First-principles data

a free-standing (110) film of 16 cation layers cut from polar orthorhombic (Pca21) ZrO2, polar axis c, bare by r2SCAN+rVV10 (remark: this method missed its lab check) => cation interlayer relaxation Δd_7,8 vs. bulk (counted from the surface inward, top and bottom averaged) -0.3 %, cation interlayer relaxation Δd_8,9 vs. bulk (counted from the surface inward, top and bottom averaged) 0.1 %
freestanding (001)-oriented Hf₀.₅Zr₀.₅O₂ thin film 8 cation layers thick, cut from the ferroelectric orthorhombic Pca2_1 phase, [001] polar axis, layer-by-layer Hf/Zr ordering, H₂O adsorption on both faces (2 per face per 26 Å²), faces assigned by as-cut polarity by r2SCAN+rVV10 (remark: not checked against measurements; the film left that phase as it relaxed, and what it became depends on the search) => percent change in the distance between cation planes 7 and 8 with respect to the bulk (counting from the positively polarized surface) 9.4 %
freestanding (101)-oriented HfO₂ thin film 8 cation layers thick, cut from the ferroelectric orthorhombic Pca2_1 phase, clean slab at -3% equibiaxial strain, polar axis along [001], surfaces named for the initial (as-cut) polarization direction by r2SCAN+rVV10 (remark: this method missed its lab check; the film left that phase as it relaxed, and what it became depends on the search) => percent change in the distance between cation planes 7 and 8 with respect to the bulk (counting from the positively polarized surface) -0.8 %